DFT results

CaLu2N8O24 in I-4 was studied in HSE06 hybrid DFT, where its calculated band gap equals 5.75 eV.
Within r2SCAN+rVV10, AlY3Sb4 in R3m is found to have a volume of 29.7 Å³ per atom.